First-principles data

lanthanum scandium oxide in P3m1, #156 by DFT-PBEsol => hole mass (harmonic mean over directions) 1.969 m_e
CdZn2In2O6 in R3m, #160, -1.6% biaxial strain in the (11-20) plane by DFT-PBEsol => hole mass (harmonic mean over directions) 1.081 m_e, energy relative to the unstrained cell 3.744 meV/atom, mean in-plane stress, positive in tension -2.586 GPa
In2GaAlP4 in P-4m2, #115, +1% biaxial strain in the (001) plane, other dimensions held by DFT (r2SCAN) => hole mass (harmonic mean over directions) 0.237 m_e, energy relative to the unstrained cell 2.339 meV/atom, mean in-plane stress, positive in tension 1.666 GPa
MgZn2O3 in P3m1, #156 by GLLB-SC => hole mass (harmonic mean over directions) 1.109 m_e
Pb2HfZrO6 in P4/mmm, #123, at 6 GPa by DFT-PBEsol (remark: doubtful) => hole mass (harmonic mean over directions) 0.442 m_e
CaCdAsI in Pmm2, #25, at 1 GPa by PBE+D3(BJ) (remark: doubtful) => hole mass (harmonic mean over directions) 2.045 m_e
WMoS4 in P-6m2, #187, +3% biaxial strain in the (0001) plane, other dimensions held by optB88-vdW => hole mass (harmonic mean over directions) 0.605 m_e
Hf3S4Se2 in P-3m1 by PBE+D3(BJ) => hole mass (harmonic mean over directions) 0.307 m_e
Ga3Al3As2Sb4 in Cm, #8, -2.4% biaxial strain in the (100) plane, other dimensions held by MS2 => hole mass (harmonic mean over directions) 0.212 m_e
Sr2HfZrO6 in Pmm2, #25, on the lattice of Sr2HfTiO6 by DFT (r2SCAN) (remark: doubtful) => hole mass (harmonic mean over directions) 1.207 m_e
CdZnGeO4 in Imma, #74 by PBE+D3(BJ) (remark: doubtful) => hole mass (harmonic mean over directions) 1.481 m_e
BaCaTi2O6 in Amm2, #38 by PBE+U => hole mass (harmonic mean over directions) 1.248 m_e
Na2GeO3 in Cmc21, at 20 GPa by AM05 => hole mass (harmonic mean over directions) 1.100 m_e
TaNb2AsO10 in Pm, #6 by MS2 (remark: doubtful) => hole mass (harmonic mean over directions) 8.427 m_e
ScAl3O6 in Cm, #8, +3.6% biaxial strain in the (100) plane, other dimensions held by DFT-PBEsol => hole mass (harmonic mean over directions) 3.222 m_e, energy relative to the unstrained cell 33.17 meV/atom, mean in-plane stress, positive in tension 13.54 GPa
Sr2HfTiO6 in Amm2, -2.4% biaxial strain in the (001) plane by DFT-PBEsol (remark: doubtful) => hole mass (harmonic mean over directions) 1.481 m_e, energy relative to the unstrained cell 16.36 meV/atom
NaLi7O4 in P-43m, #215 by DFT-PBE (remark: doubtful) => hole mass (harmonic mean over directions) 1.550 m_e
polar orthorhombic hafnium(IV) oxide in Pca2_1, #29, -0.75% biaxial strain in the (001) plane by DFT-PBE => hole mass (harmonic mean over directions) 1.918 m_e, energy relative to the unstrained cell 1.948 meV/atom, mean in-plane stress, positive in tension -3.442 GPa
M'-yttrium orthotantalate in P2/c, #13, at 7.5 GPa by DFT-PBE => hole mass (harmonic mean over directions) 1.880 m_e
Y2Ga3N5 in R-3m, #166 by DFT-PBEsol => hole mass (harmonic mean over directions) 0.655 m_e
ScGaO3 in R3c, on the lattice of ScAlO3 by DFT-PBEsol => hole mass (harmonic mean over directions) 1.944 m_e
Ge2Sc2Te5 in P-3m1, #164 by GLLB-SC => hole mass (harmonic mean over directions) 0.467 m_e
YScAlN3 in Imm2, #44, at 4 GPa by DFT-PBEsol => hole mass (harmonic mean over directions) 0.419 m_e
BST 50/50 in Amm2, #38, +1.5% biaxial strain in the (001) plane by DFT-PBE (remark: doubtful) => hole mass (harmonic mean over directions) 1.183 m_e
Cd4SeTe3 in P3m1, #156, -1% biaxial strain in the (0001) plane by DFT (r2SCAN) => hole mass (harmonic mean over directions) 0.239 m_e, energy relative to the unstrained cell 1.907 meV/atom, mean in-plane stress, positive in tension -0.777 GPa
In3Al2As5 in Imm2 by DFT (r2SCAN) => hole mass (harmonic mean over directions) 0.150 m_e
alpha-zirconium nitride iodide by PBE+D3(BJ) => hole mass (harmonic mean over directions) 0.376 m_e
Zn2PbO4 in Fd-3m by mBJ => hole mass (harmonic mean over directions) 2.236 m_e
GeSiS2Se2 in C2, +0.5% uniaxial strain along [001] by mBJ (remark: doubtful) => hole mass (harmonic mean over directions) 1.287 m_e
cadmium difluoride, nanosheet by rSCAN => hole mass (harmonic mean over directions) 1.741 m_e
Ge2Bi2Te5 in Cm by DFT-PBE (remark: doubtful: the gap is so narrow that the bands may be inverted) => hole mass (harmonic mean over directions) 0.258 m_e
Sb2AlGaN4 in Pm by vdW-DF-cx => hole mass (harmonic mean over directions) 1.167 m_e